## cubic BAs (space group F-43m), interstitial Ta, in the lowest form on its migration path
HSE results
remark: not checked against measurements
lowest principal value of the force dipole tensor at defect charge q = +1, Fermi level at the top of the valence band (positive when it dilates the crystal): 12.8 eV
P_2 (principal elastic dipole components ordered P_1 ≤ P_2 ≤ P_3, positive = expansive), q = +1, E_F = E_VBM: 12.8 eV
highest elastic dipole principal value for the defect with charge +1, Fermi level at the top of the valence band (expansion positive): 39.8 eV